DFT results

When PoSe3 (Im-3m, no. 229) ((001) in-plane biaxial strain of +2.25%) is calculated with DFT-r2SCAN (remark: doubtful: the k-mesh, or the interpolation on it, may be too coarse), the density of states N(E) averaged over approximately EF ± 0.2 eV is 0.600 states/eV per atom and the average vF is 12.08 10⁵ m/s. We ran HSE06+BSE on rubidium bromide (R3m, no. 160) and found that its binding energy of the first direct exciton is 0.856 eV, its lowest bright exciton energy is 4.375 eV and its real part of the complex refractive index at 589 nm with excitonic effects is 1.773. Experiment gives RbBr (Fm-3m) a refractive index of 1.553 (single crystal, at 589 nm, 298 K). We ran HSE06+D3(BJ) on VS2H (R3m, no. 160) (in the NbS2H lattice) and found that its bulk modulus B0 is 33 GPa. When TiNbCu4Al2 (P4/mmm, no. 123) ((001) in-plane biaxial strain of -1%) is calculated with DFT-PBEsol, the density of states N(E) averaged over approximately EF ± 0.4 eV is 0.590 states/eV per atom, the spin polarization ratio near the Fermi energy is 0.42 %, the largest single-site spin moment (m_max) is 0.385 Bohr magnetons and the ⟨σ∥⟩ (tension positive) is -1.521 GPa. When RbGaHf2O6 (P4/mmm, no. 123) (external pressure of 7.5 GPa) is calculated with DFT-r2SCAN, the V/N is 13.8 Å³/atom. When BaSrRhH5 (Imm2, no. 44) (under uniaxial strain of -2.4% in the [100] direction) is calculated with DFT-HSE06, the V/N is 14.8 Å³/atom. When C6H4Br2O2Se (Pc, no. 7) (external pressure of 1 GPa) is calculated with r2SCAN+D3(BJ)-ATM (remark: doubtful), the effective mass of electrons is 1.04 m0. When Sr2ZrPbO6 (Pmna, no. 53) is calculated with DFT-HSE06, the formation energy is -2.55 eV/atom.